Calculated properties

polar orthorhombic (Pca21) Hf0.5Zr0.5O2 with Ca on 3.12% of the cation sites and compensating vacancies on 1.56% of the O sites, (001) film biaxially strained by +1%, one Zr16Hf15CaO63 SQS, P reversal in 32 f.u., lowest path found, path unconstrained
functional: DFT-r2SCAN
remark: not checked against measurements; the path passes a structure below both polar states
ferroelectric switching barrier: 21.3 meV per formula unit

gaseous MoCpCl(CO)3, name: tricarbonylchloro(cyclopentadienyl)molybdenum
functional: binary-encounter-Bethe (BEB) theory on Hartree-Fock orbitals with an ωB97M-V threshold
remark: not checked against measurements; Hartree-Fock's electronic state may differ from DFT's
Maxwell-averaged electron ionisation rate coefficient ⟨σv⟩ at Te = 2 eV: 8.7e-16 m³/s
Maxwell-averaged electron ionisation rate coefficient ⟨σv⟩ at Te = 3 eV: 5.8e-15 m³/s
Maxwell-averaged electron ionisation rate coefficient ⟨σv⟩ at Te = 5 eV: 3.4e-14 m³/s
Maxwell-averaged electron ionisation rate coefficient ⟨σv⟩ at Te = 10 eV: 1.7e-13 m³/s